* CsAlBiH (space group P3m1, No. 156): SG4 wavenumber of the lowest-lying optical phonon at the Brillouin zone centre (negative if imaginary) 58.13 cm^-1
* ordered Ga0.5In0.5As0.25Sb0.75 (space group R3m, No. 160): HSE volume 30.5 Å³ per atom